At the DFT-r2SCAN level, MgZn7O8 (magnesium zinc oxide) in No. 156 shows a strongest infrared line of 405 cm-1, a strongest infrared line's intensity of 4322 km/mol, a total infrared intensity of 8026 km/mol and a highest polar longitudinal frequency of 604 cm-1.
According to r2SCAN + spin-orbit coupling, CuAlOSe in No. 129 (remark: The undoped crystal's own electrons and holes change the coefficient by 10 μV/K or more up to 10²¹ per cm³ at 300 K, up to 10²¹ at 600 K and up to 10²¹ at 900 K, and the second set's often at heavier doping and lower temperature too. Those values hang on the overlap, and on giving electrons and holes the same relaxation time. r2SCAN can close a real gap. HSE06 gives these bands no gap) has a undoped Seebeck coefficient (300 K) of 39 μV/K, a undoped Seebeck coefficient (600 K) of 49 μV/K and a undoped Seebeck coefficient (900 K) of 49 μV/K.
According to HSE06 + spin-orbit coupling, holes in BiInWO6 (bismuth indium tungsten oxide) in No. 163 has a highest power factor over relaxation time (with a coefficient of at least 100 microvolt per K, 300 K) of 2.9 ×10¹⁰ W/(m K² s), a highest power factor over relaxation time (with a coefficient of at least 100 microvolt per K, 600 K) of 8.1 ×10¹⁰ W/(m K² s) and a highest power factor over relaxation time (with a coefficient of at least 100 microvolt per K, 900 K) of 20 ×10¹⁰ W/(m K² s).
According to r2SCAN+rVV10, α-vanadium(V) oxide (calculated at 600 K) has a frequency below which heat is carried (50%) of 100 cm-1 and a frequency below which heat is carried (90%) of 625 cm-1.
According to DFT-r2SCAN, EuC2O2N2 in No. 161 has a spontaneous polarisation of 3.3 μC/cm², a switching barrier upper bound of 24.6 meV/atom, a polar well depth upper bound of 16.6 meV/atom, an ideal switching field upper bound of 314 MV/cm and a non-polar reference's energy above the crystal of 16.6 meV/atom.
At the DFT-r2SCAN level, In2AlP3 in I-4m2 (at 300 K) shows a frequency below which heat is carried in 100 nm grains (50%) of 76 cm-1 and a frequency below which heat is carried in 100 nm grains (90%) of 184 cm-1.
According to DFT-r2SCAN, Y6IrO12 (yttrium iridium oxide) in No. 148 (calculated at 600 K) has a median free path (heat carriers) of 20 nm, a median speed (heat carriers) of 3.3 km/s and a median lifetime (heat carriers) of 5.6 ps.
At the DFT-r2SCAN level, Hf3GeO8 in No. 121 shows a largest shear thickness coupling k2 of 66.0 %, a largest clamped film e31f of 6.23 C/m² and a largest harvesting figure of 105 GPa.
According to r2SCAN+U, Ba2Sr2Fe4O11 (barium strontium iron oxide) in No. 65 (calculated at 300 K) has a median free path (heat carriers) of 24 nm, a median speed (heat carriers) of 3.4 km/s and a median lifetime (heat carriers) of 6.1 ps.
According to DFT-r2SCAN, ordered MgGeAs1.5P0.5 in No. 5 has a largest Pockels coefficient of 4.53 pm/V, a largest n3r of 134 pm/V and a largest n3r over the permittivity along the field of 11.4 pm/V.
At the HSE06 + spin-orbit coupling level, Ca3BN3 in P4/mmm shows a undoped Seebeck coefficient with scattering by density of states (900 K) of -684 μV/K.
According to r2SCAN+rVV10, YIn2AlS6 (yttrium indium aluminum sulfide) in No. 15 (calculated at 300 K) has a frequency below which heat is carried (50%) of 31 cm-1 and a frequency below which heat is carried (90%) of 102 cm-1.
At the r2SCAN+U level, MgNi2O4 (magnesium nickel oxide) in No. 141 (calculated at 600 K) shows a frequency below which heat is carried (50%) of 86 cm-1 and a frequency below which heat is carried (90%) of 309 cm-1.
According to DFT-r2SCAN, L21 MgNi2Sn has a highest mode slope of 3.7 cm-1/GPa, a highest mode Gruneisen parameter of 1.64, a least Gruneisen parameter of modes from 50 cm-1 of 1.64 and a bulk modulus of 129 GPa.
At the DFT-r2SCAN level, Cu2GeO3 in No. 9 shows a rms displacement along one axis at 298 K (Cu) of 0.139 Å, a rms displacement along one axis at 298 K (Ge) of 0.095 Å and a rms displacement along one axis at 298 K (O) of 0.116 Å.
At the DFT-r2SCAN level, intermetallic Ru2Al3 in No. 139 (calculated at 600 K) shows a cubic forces at classical thermal displacements percent of harmonic of 18, a four phonon percent of heat carrying phonons scattering of 7 and a tunnelling percent of conductivity of 3.
According to r2SCAN+rVV10 and r2SCAN, SrCaMgSbAs in No. 36 has a largest shear thickness coupling k2 of 1.3 %, a largest clamped film e31f of 0.27 C/m² and a largest harvesting figure of 0.5 GPa.
At the DFT-r2SCAN level, Pr5As2O10Cl in No. 12 (remark: 4f levels left out) shows a calculated band gap of 3.58 eV.
At the HSE06 + spin-orbit coupling level, electrons in CeHf7O16 (cerium hafnium oxide) in No. 1 (remark: The electrons are so heavy that they may hop rather than move in bands, which the calculation assumes) shows a Seebeck coefficient at 900 K (doping 1e+18 per cm³) of -870 μV/K, a Seebeck coefficient at 900 K (doping 1e+19 per cm³) of -671 μV/K, a Seebeck coefficient at 900 K (doping 1e+20 per cm³) of -473 μV/K and a Seebeck coefficient at 900 K (doping 1e+21 per cm³) of -273 μV/K.
According to r2SCAN and r2SCAN+rVV10, half-Heusler ThRhSb (remark: signs depend on the cell's orientation) has an electrons' part of the Pockels coefficient (r41) of 1.35 pm/V.
According to DFT-r2SCAN, Sc3Mg4Al in Immm has a resistivity rise at 300 K of 0.37 % per K, a resistivity at 77 K of 4.0 μΩ cm, a resistivity of 8nm wire along best of three axes at 300 K of 41 μΩ cm, a current weighted mean free path at 300 K of 7.2 nm, a Drude lifetime at 300 K of 16 fs and an electronic thermal conductivity by Wiedemann Franz at 300 K of 26 W/(m K).
At the DFT-r2SCAN level, PdP3O9 in No. 2 (calculated at 600 K) shows a median free path (heat carriers) of 10 nm, a median speed (heat carriers) of 2.8 km/s and a median lifetime (heat carriers) of 3.5 ps.
According to DFT-r2SCAN, intermetallic ThRhGa in No. 189 has a plasma energy (a) of 3.0 eV and a plasma energy (c) of 3.9 eV.
At the r2SCAN+rVV10 level, TeF4 in P212121 shows an energy above hull of 0.0 meV/atom, a cohesive energy of 3.48 eV/atom, a density of 4.78 g/cm³ and a formation energy with spin-orbit coupling of -2.257 eV/atom. When it is measured, the density is 4.22 g/cm³ (orthorhombic, single crystal, pycnometry) and the formation enthalpy is -1032.2 kJ/mol (298 K).
According to DFT-r2SCAN, CuZnRhO4 (copper zinc rhodium oxide) in No. 74 (calculated at 300 K) has a cubic forces at classical thermal displacements percent of harmonic of 16, a four phonon percent of heat carrying phonons scattering of 5 and a tunnelling percent of conductivity of 1.
At the r2SCAN+U level, Mn6SbO12 in No. 148 (calculated at 300 K) shows a frequency below which heat is carried (50%) of 63 cm-1 and a frequency below which heat is carried (90%) of 194 cm-1.
According to r2SCAN+rVV10, BaBi2O4 (barium bismuth oxide) in No. 12 has a mean phonon frequency (Ba) of 103 cm-1, a mean phonon frequency (Bi) of 111 cm-1 and a mean phonon frequency (O) of 359 cm-1.
According to HSE06 + spin-orbit coupling, electrons in yttrium indium oxide in No. 167 has a Seebeck coefficient at 900 K (doping 1e+18 per cm³) of -525 μV/K, a Seebeck coefficient at 900 K (doping 1e+19 per cm³) of -329 μV/K and a Seebeck coefficient at 900 K (doping 1e+20 per cm³) of -149 μV/K.
At the DFT-r2SCAN level, Ba3Ga2HfO8 (barium gallium hafnium oxide) in No. 164 (remark: has imaginary modes) shows a most imaginary phonon frequency of -95 cm-1, a highest phonon frequency of 824 cm-1 and a highest longitudinal phonon frequency at gamma of 821 cm-1.
At the r2SCAN and r2SCAN+rVV10 level, As2Se2S in No. 166 shows a static dielectric constant of 345.0.
At the r2SCAN+U level, CuCo2(AsO4)2 in No. 2 (calculated at 600 K) shows a lattice thermal conductivity within one 100 nm grain (a) of 3.4 W/(m K), a lattice thermal conductivity within one 100 nm grain (b) of 3.0 W/(m K) and a lattice thermal conductivity within one 100 nm grain (c) of 2.6 W/(m K).
According to r2SCAN+U, Ni9O10 (nickel oxide) in No. 2 (calculated at 600 K) has a frequency below which heat is carried in 100 nm grains (50%) of 99 cm-1 and a frequency below which heat is carried in 100 nm grains (90%) of 223 cm-1.